## Ti(CH$_{3}$)Cl$_{3}$ + H → TiCl$_{3}$ + CH$_{4}$ reaction with all species adsorbed on N/Ti-terminated TiN(100)
harmonic transition-state theory on rev-vdW-DF2 results
remark: this method missed its lab check on barriers
log10 of the site-normalized forward rate constant in s⁻¹ at unit coverages, 200 °C: 8.0
log10 of the site-normalized forward rate constant in s⁻¹ at unit coverages, 300 °C: 8.9
log10 of the site-normalized forward rate constant in s⁻¹ at unit coverages, 400 °C: 9.5
log10 k$_{b}$ (s⁻¹ per site, unit coverages) at 300 °C: 6.8

## saddle point for the gas-phase Rh(CH$_{2}$CHCH$_{2}$)(CO)$_{2}$ + N$_{2}$H$_{4}$ → Rh(NH$_{2}$NH)(CO)$_{2}$ + CH$_{3}$CHCH$_{2}$ protonolysis reaction, on the singlet surface
ωB97X-D3(BJ) results
Rh···C separation in the bond undergoing cleavage: 2.30 angstrom
Mayer bond index of the breaking Rh···C bond: 0.62
H···N separation in the bond undergoing cleavage: 1.43 angstrom
Mayer bond index of the breaking H···N bond: 0.32
Rh···N separation in the nascent bond: 2.05 angstrom
Rh–N Mayer bond order (forming bond): 0.61

## ML-MoS$_{2}$ with a substitutional O density of 2.9 nm⁻² on S sites, reaction S(surface) + H2O(g) → O(surface) + H2S(g), cell area 1.40 nm²
r2SCAN+rVV10 results
remark: not checked against measurements
integral reaction energy at this coverage, averaged from zero coverage: 1.16 eV
mean differential reaction energy over the coverage step from 0.7 per nm² to this coverage: 1.18 eV

## amorphous InGaZnO$_{4}$ generated with a cooling rate of 270 K/ps, Zn atom (bonded to 5 O at 1.92 to 2.13 Å), sample 3, generated by quenching, no defect introduced
LAK on r2SCAN geometries results
remark: such values missed their lab check; a learned potential made the glass
⁶⁷Zn quadrupolar coupling constant C_Q: -24.5 MHz

## AlMe2Cl adsorbed on Ru(0001), with a full layer of H in fcc hollows, coverage 0.99 per nm², intact
RPA@PBEsol//r2SCAN+rVV10 results
remark: not checked against measurements; counts from the monomer, though the vapour can be largely dimers
energy of adsorption, negative when adsorption is favorable: -0.39 eV

## gas-phase reaction SiMe3(OMe) + NH3 → SiMe2(NH2)(OMe) + CH4
transition-state theory on CCSD(T)//PBE0-D3(BJ) results
remark: not checked against measurements; the barrier from the reactants' complex may be much higher
log10 of the pseudo-first-order rate coefficient (s⁻¹) at 200 °C under 100 Pa of the co-reactant: -20.5
log10 of the pseudo-first-order rate coefficient (s⁻¹) at 300 °C under 100 Pa of the co-reactant: -16.6
log10 of the pseudo-first-order rate coefficient (s⁻¹) at 400 °C under 100 Pa of the co-reactant: -13.8

## a-SiO$_{2}$ on a-InGaZnO$_{4}$ (model 2), Zn atom (bonded to 3 O at 1.86 to 1.91 Å; 0.9 Å into the amorphous InGaZnO4 from the interface) in a stack
HSE06 ΔSCF results
remark: atoms' shifts narrowly missed their lab check; one small model of the interface
ΔE$_{B}$(Zn 2p) referenced to the average line position inside the a-InGaZnO$_{4}$ layer: 1.33 eV

## reaction Cu(acac)2* → Cu(acac)* + acac* on Al-terminated θ-CuAl2(001) precovered with 1.6 acac per nm², 1.83 nm² cell, acac: acetylacetonate
r2SCAN+rVV10//rev-vdW-DF2 results
remark: the same calculation in rev-vdW-DF2 missed its lab check on clean surfaces' barriers; the surface itself rearranges; the layer rearranges into a higher form than its reference, and a lower one may exist; it may split as it lands; the barrier may be far too high, as the path may not begin at the reactant's lowest pose; the saddle has no imaginary mode on a rigid slab
E$_{TS}$ − E$_{IS}$, with the adsorbed reactant as initial state: 0.58 eV

## Mo [Im-3m], free-standing [111] nanowire (d = 1.64 nm), 37 atoms in one repeat length
PBEsol + non-self-consistent spin-orbit coupling on rescaled r2SCAN geometries results
N(E$_{F}$): 0.805 states/(eV atom)

## pristine p(2×2)-reconstructed Si(100) with buckled dimers, surface Si atom (bonded to 3 Si, and to N of the adsorbate; 0.5 Å below the adsorbate-free surface's top heavy atom) beside intact adsorbed MeNH2, surface coverage 0.85 nm⁻²
r2SCAN+rVV10 results
length of the shortest silicon–silicon bond: 2.36 angstrom
longest Si–Si bond length: 2.40 angstrom
Si–N(ads) bond length: 1.93 angstrom

## P-4m2 phase of Si$_{3}$Ge with carbon substituted for 3.12% of its germanium atoms (3.8×10²⁰ dopants per cm³), chemically ordered alloy, periodic neutral impurities, r2SCAN lattice of the undoped host, spin-orbit coupling neglected
DFT-r2SCAN results
remark: not checked against measurements
CB velocity ratio (doped/undoped, corrected for zone folding, at the E$_{F}$ expected for 1 e⁻ per dopant): 0.98
spectral weight of the unfolded conduction band at the level corresponding to one electron per dopant: 91 %
C contribution to the conduction band at the energy reached by filling it with one electron per dopant: 2.5 %
percentage contribution of the replaced atom to the undoped conduction band, at the level it would fill to if each dopant gave one electron: 1.3 %

## α-cristobalite SiO2(101) with 4.9 single silanols per nm², C atom (in C3H9NSi; bonded to 3 H and Si) of the adsorbed product of the step O-SiMe2(NMe2)* + H → O-SiMe(NMe2)* + CH4 (earlier: SiMe2(NMe2)2 binds at O-H and loses NMe2 as HNMe2), coverage 0.61 per nm²
PBEsol ΔSCF on r2SCAN+rVV10 geometries results
remark: its lab check passed, but had no case like this; the product may have lower forms
C 1s binding energy (referenced to the vacuum level of the adsorbate-free surface, calibrated to one measured line): 289.94 eV

## Ga vacancy near the interface of Al2O3 on GaN(0001), GaN side of interface 1, the Ga-face (0001) of GaN facing Al$_{2}$O$_{3}$, 3.4 Å in, 4 N neighbours
HISS results
remark: one site in one model; the defect moves or rebonds away from this site; includes a wider rearrangement of the stack; not converged with the cell's size; the same calculation in HSE06 missed its lab check
defect transition level (+4/+3) above E$_{V}$ of GaN: 0.79 eV
defect transition level (+3/+2) above E$_{V}$ of GaN: 1.52 eV
defect transition level (+2/-3) above E$_{V}$ of GaN: 2.24 eV

## β-Si$_{3}$N$_{4}$ [P6$_{3}$/m], substitutional arsenic impurity at the silicon site, charge 0, spin 1/2, about Cs symmetry, nucleus: N with 3 Si at 1.72 to 1.74 Å, 4.52 Å from the atom with the most spin, mean of 2 alike
r2SCAN on HSE06 geometries results
remark: this charge is never the stable one; in a test radical the isotropic part was over 25% off the all-electron value
isotropic hyperfine parameter A$_{iso}$ of ¹⁴N: 7.16 MHz
¹⁴N anisotropic hyperfine constant b (A∥ = a + 2b): 0.55 MHz

## amorphous 2:1:2 indium-gallium-zinc oxide, O atom (of a hydroxyl; neighbours Zn at 1.92 Å (which has 4 O), In at 2.18 Å (5 O); H at 0.990 Å; 0.99 Å from the defect) at interstitial H (charge +1; as a hydroxyl; nearest metals Zn at 2.4 Å, In at 2.5 Å, Ga at 2.5 Å, Ga at 2.5 Å and Zn at 2.6 Å), broadened by 1 eV, energy scale aligned to the experimental peak of ZnO
r2SCAN with a full core hole results
remark: not checked against measurements; a learned potential made the glass
O K-edge XAS cross section at the maximum of the sole peak: 1.54 Mb

## gas-phase reaction Sr(C5Me5)2 + HF → Sr(C5Me5)F + C5Me5H
transition-state theory on ωB97M-V//PBE0-D3(BJ) results
remark: not checked against measurements; the saddle lies below the separated products; the reactants first form a complex; the barrier from the reactants' complex may be much higher
log10 of the pseudo-first-order rate coefficient (s⁻¹) at 400 °C under 100 Pa of the co-reactant: 6.5